First-principles data

According to r2SCAN, the substitutional-interstitial Ta-N pair (Ta on the Ru site) in ruthenium metal (space group P63/mmc) (96-site supercell, pair separation 4.29 Å, 1 common host neighbor, N coordinated by 6 Ru) (remark: not checked against measurements; may not be converged with the k-mesh) has an E_bind (> 0 attractive, < 0 repulsive) of -0.017 eV.
At the PBEsol on rescaled r²SCAN geometries level, the F-S pair, with F off-centre on a vacant Mo site and S on the Mo site, in molybdenum (space group Im-3m) (108-site supercell, pair separation 2.60 Å, lattice-site separation 3.15 Å, no common host neighbors, F coordinated by 4 Mo) (remark: the same calculation in r2SCAN missed its lab check on indium's pairs in Cu and Ag; may include binding to the vacancy beside F) shows an E_bind (> 0 attractive, < 0 repulsive) of 0.772 eV.